DFT results

formula & symmetry & system & theory & remark & result \\
\hline
GaSe (gallium selenide) & - & $\mathrm{Bi_{Se}}$ in a sheet, 1 in 18 & PBE & doubtful & E$_{vac}$ − E$_F$ 5.41 eV \\
Au$_3$Ag$_4$In$_5$ & Cm & - & PBE & - & volume 21.1 Å³/atom \\
LaNi$_2$Ge$_2$ & Fmmm & - & PBEsol & doubtful & N(E) within ~0.4 eV of E$_F$ 0.745 states/eV per atom \\
Pt$_2$GeSi & Pm & $\mathrm{Al_{Si}}$ (next to 2 Ge and 6 Pt), 12.5% Al & PBEsol & - & N(E) within ~0.4 eV of E$_F$ 0.255 states/eV per atom \\